Calculated properties

compound  space group  method  result
NaGdCoWO6  P21  r2SCAN+U  electron density of states mass 8.1 m_e; effective density of conduction states at 300 K 5.8e+20 per cm³; distance to the next conduction band of its spin 0.05 eV; hole mass 5.2 m_e; hole density of states mass 4.7 m_e; effective density of valence states at 300 K 2.6e+20 per cm³
GdLu3S6  P21/m  DFT (r2SCAN)  electron density of states mass 0.54 m_e; effective density of conduction states at 300 K 9.9e+18 per cm³; distance to the next conduction band of its spin 0.58 eV; distance to the conduction bottom of the other spin 0.19 eV; hole mass 0.68 m_e; hole density of states mass 0.91 m_e
CsLi2BaCl5  P4/mmm  r2SCAN+rVV10  electron density of states mass 1.2 m_e; effective density of conduction states at 300 K 3.3e+19 per cm³; distance to the next conduction band 0.80 eV; hole mass 2.6 m_e; hole density of states mass 10 m_e; effective density of valence states at 300 K 8.5e+20 per cm³
gamma-TeO2  P212121  DFT (r2SCAN)  electron density of states mass 1.8 m_e; effective density of conduction states at 300 K 6.2e+19 per cm³; distance to the next conduction band 0.24 eV; hole mass 3.7 m_e; hole density of states mass 5.4 m_e; effective density of valence states at 300 K 3.1e+20 per cm³
Li2ThSnCl8  P-1  r2SCAN+rVV10  electron density of states mass 7.7 m_e; effective density of conduction states at 300 K 5.4e+20 per cm³; distance to the next conduction band 0.03 eV; hole mass 2.5 m_e; hole density of states mass 4.8 m_e; effective density of valence states at 300 K 2.6e+20 per cm³
Cd5TeSe4  P3m1  r2SCAN+rVV10  electron density of states mass 0.099 m_e; effective density of conduction states at 300 K 7.8e+17 per cm³; distance to the next conduction band 0.43 eV; hole mass 0.80 m_e; hole density of states mass 1.2 m_e; effective density of valence states at 300 K 3.2e+19 per cm³
NaBaSbSe3  P21/c  r2SCAN+rVV10  electron density of states mass 1.1 m_e; effective density of conduction states at 300 K 2.7e+19 per cm³; distance to the next conduction band 0.00 eV; hole mass 2.2 m_e; hole density of states mass 2.2 m_e; effective density of valence states at 300 K 7.9e+19 per cm³
thallium tetrachloroaurate (TlAuCl4)  C2/c  r2SCAN+rVV10  electron density of states mass 6.1 m_e; effective density of conduction states at 300 K 3.7e+20 per cm³; distance to the next conduction band 0.00 eV; hole mass 2.1 m_e; hole density of states mass 4.2 m_e; effective density of valence states at 300 K 2.2e+20 per cm³
SbO2H5Cl6  C2/c  r2SCAN+rVV10  electron density of states mass 0.92 m_e; effective density of conduction states at 300 K 2.2e+19 per cm³; distance to the next conduction band 0.13 eV; hole mass 4.7 m_e; hole density of states mass 5.3 m_e; effective density of valence states at 300 K 3.1e+20 per cm³
NaTl2PSe4  I-42m  r2SCAN+rVV10  electron density of states mass 0.94 m_e; effective density of conduction states at 300 K 2.3e+19 per cm³; distance to the next conduction band 0.51 eV; hole mass 0.73 m_e; hole density of states mass 1.2 m_e; effective density of valence states at 300 K 3.3e+19 per cm³
LiCrAmF6  P21/c  r2SCAN+U  electron density of states mass 5.5 m_e; effective density of conduction states at 300 K 3.3e+20 per cm³; distance to the next conduction band of its spin 0.00 eV; distance to the conduction bottom of the other spin 2.18 eV; hole mass 50 m_e; hole density of states mass 19 m_e
K5PtO2Te  P4/mmm  r2SCAN+rVV10  electron density of states mass 17 m_e; effective density of conduction states at 300 K 1.8e+21 per cm³; distance to the next conduction band of its spin 0.32 eV; hole mass 12 m_e; hole density of states mass 7.4 m_e; effective density of valence states at 300 K 5e+20 per cm³